First-principles data

When rhombohedral Cd3Mg2SSe4 (R3m) is calculated with PBEsol, the electron band mass is 0.12 mₑ.